Ni2AuGa [P4/mmm] by r²SCAN+rVV10 => density of states within about 0.4 eV of the Fermi energy 0.641 states/eV per atom
Nb3WS8 [Cm], neutral S vacancy (site 7 of 8), 36-atom cell, from the pure elements by r²SCAN-L (remark: doubtful: it includes the strain energy of another functional's geometry) => formation enthalpy 2.29 eV
Sr2Ag [Pnma] by vdW-DF3-opt1 => density of states within about 0.4 eV of the Fermi energy 0.802 states/eV per atom
Cu2CoGeS4 [I-42m], Ag substituting for Cu, 1 in 8 by r²SCAN (remark: not the ground state) => net spin magnetic moment per cell 12 Bohr magnetons, maximum local spin moment 2.332 Bohr magnetons
Y2O2BrI [P4mm], 2D sheet, 1-layer by HSE06+D3 => avg. NN distance rNN 2.572 Å, thickness excluding van der Waals radii 5.793 Å, unit-cell edge length a 3.862 Å
ordered In0.5Ga0.5As [P-4m2], neutral Ga-on-In antisite defect, 32-atom supercell, referenced to the pure elements by HSE (remark: doubtful: it includes the strain energy of another functional's geometry) => formation enthalpy -0.22 eV
FeCoGa [I4mm], (100) surface, 5.7 Å film by HSE => net spin moment 1.57 Bohr magnetons per atom
Pd2Ni [I4/mmm], neutral interstitial H, 27-atom supercell by GGA-PBEsol => density of states within about 0.4 eV of the Fermi energy 1.419 states/eV per atom, near-EF spin polarization -46.81 %, net spin magnetic moment per cell 11.96 Bohr magnetons, maximum local spin moment 0.848 Bohr magnetons
stannite Cu2ZnSiTe4 [I-42m], Zn-site Pt, 1 out of 4 by r²SCAN+D3(BJ)-ATM (remark: doubtful: it includes the strain energy of another functional's geometry) => substitutional energy 1.14 eV
Ti8ZnSb2 [C2/m], (001) surface plane, film 12.7 angstroms in thickness by DFT-LDA => density of states within about 0.2 eV of the Fermi energy 1.371 states/eV per atom
BaYIn2 [P4/mmm], neutral Y-on-In antisite defect, 32-atom supercell by r²SCAN+SOC => density of states within about 0.4 eV of the Fermi energy 0.716 states/eV per atom
K4In4As3P [P1] by r²SCAN+D3(BJ) (remark: doubtful) => effective mass of electrons 0.21 m_e
AlCoNiCu [Pmmm] by HSE03 (remark: doubtful) => average volume per atom 12.0 A^3/atom
TaMoS2Te2 [Pm], 2D sheet, 3-layer slab by HSE => density of states within about 0.2 eV of the Fermi energy 0.366 states/eV per atom
TaMoN [P4/nmm] by mBEEF => density of states within about 0.4 eV of the Fermi energy 0.275 states/eV per atom
TaWN [P4/nmm], (100) surface plane, film 6.1 angstroms in thickness by rev-vdW-DF2 (remark: doubtful: it includes the strain energy of another functional's geometry) => E_surf 3.72 J/m2
V6W5Mo [Immm], (001) surface plane, film 6.4 angstroms in thickness by r²SCAN+SOC => workfunction 4.91 eV
Ba3Sr5Bi8O20 [Pm] by r²SCAN => average volume per atom 20.2 A^3/atom
chalcopyrite copper aluminum selenide [I-42d] by mBJ => calculated widest band gap in the vicinity of the Fermi level 1.841 eV, calculated energy separation between the highest filled and lowest empty states 1.841 eV; vs lab value: band gap = 2.67 eV (direct)
CoNiSi [Pnma], (110) surface plane, film 8.8 angstroms in thickness by HSE03 => density of states within about 0.2 eV of the Fermi energy 0.257 states/eV per atom, near-EF spin polarization 3.07 %, maximum local spin moment 1.771 Bohr magnetons
CuAl2AsSe2 [I-4m2], (100) surface plane, film 7.9 angstroms in thickness by HSE12 => EA 4.11 eV
cubic cadmium peroxide [Pa-3], neutral interstitial Li, Cd-rich limit, 24-atom supercell by TPSS (remark: doubtful: it includes the strain energy of another functional's geometry) => formation enthalpy -0.82 eV
TiPd5Cu2 [I4/mmm] by GGA-PBEsol => lowest q = 0 optical phonon frequency ν_opt (minus sign if imaginary) 119.4 cm-1
CdI2-type SiS2 [P-3m1], sheet, 2 layers by r²SCAN+D3(BJ) (remark: doubtful: two programs disagree under rVV10) => directional harmonic mean hole mass ⟨1/mh*⟩⁻¹ 0.337 m_e